Calculated properties

When Li<sub>2</sub>InAlSeS<sub>3</sub> [P1, triclinic] (+1.6% biaxial strain in the (001) plane, other dimensions held) is calculated with HSE06, the average distance from each atom to its closest neighbor is 2.366 Å, the minimum distance from Li to its nearest neighbors is 2.467 Å and the longest Li bond length in the first coordination shell is 2.603 Å. We ran PBEsol on InBi (indium monobismuthide) [P4/nmm, tetragonal] (+2.4% biaxial strain in the (001) plane, other dimensions held) and found that its average distance from each atom to its closest neighbor is 3.157 Å, its minimum distance from In to its nearest neighbors is 3.157 Å and its longest In bond length in the first coordination shell is 3.873 Å. When BeCu<sub>2</sub>SnTe<sub>4</sub> (beryllium copper tin telluride) [I-4, tetragonal] (-2.4% uniaxial strain along [100], other dimensions held) is calculated with r²SCAN, the average distance from each atom to its closest neighbor is 2.517 Å, the minimum distance from Sn to its nearest neighbors is 2.778 Å and the longest Sn bond length in the first coordination shell is 2.778 Å. We ran r²SCAN on Y2AsTe [R-3m] (on the lattice of Y2PTe) and found that its average distance from each atom to its closest neighbor is 2.901 Å and its mean distance d<sub>avg</sub> of the 6 nearest atoms from the As site is 2.835 Å. When WCo<sub>2</sub>Ni intermetallic [P4/mmm, tetragonal] (on the lattice of TiCo2Ni) is calculated with r²SCAN, the average distance from each atom to its closest neighbor is 2.504 Å and the mean distance d<sub>avg</sub> of the 12 nearest atoms from the W site is 2.539 Å. We ran PBEsol on BiTeS [C2/m] (+3.6% uniaxial strain along [010], other dimensions held) and found that its average distance from each atom to its closest neighbor is 2.727 Å, its minimum distance from S to its nearest neighbors is 2.687 Å and its longest S bond length in the first coordination shell is 3.014 Å. When TaSi (tantalum silicide) [P-6m2, hexagonal] (on the lattice of TaAs) is calculated with r²SCAN, the average distance from each atom to its closest neighbor is 2.619 Å and the mean distance d<sub>avg</sub> of the 6 nearest atoms from the Si site is 2.619 Å. We ran r²SCAN on orthorhombic perovskite strontium zirconium oxide [Pnma, orthorhombic] (+6.75% shear strain between [010] and [100]) and found that its average distance from each atom to its closest neighbor is 2.178 Å, its minimum distance from Sr to its nearest neighbors is 2.510 Å and its longest Sr bond length in the first coordination shell is 3.012 Å.